DFT results

Within DFT-PBEsol, ilmenite-type ZnSnO₃ (+3% (0001) biaxial strain) is found to have an energy relative to the unstrained cell of 21.55 meV/atom and a mean in-plane stress, positive in tension of 9.822 GPa.

ordered Sn₀.₅Ge₀.₅ (space group Pmna, No. 53) (under uniaxial strain of +2% in the [010] direction) was studied in DFT-HSE06, where its volume equals 29.0 Å³/atom.

Within DFT-HSE06, Zn₃As₂O₈ (space group P-1, No. 2) is found to have a lowest optical phonon at the zone centre (negative if imaginary) of 40.83 cm⁻¹.

Within r²SCAN+D3(BJ), ZnCdAl2Ga2O8 (space group C2/m) is found to have a formation energy of -2.25 eV/atom.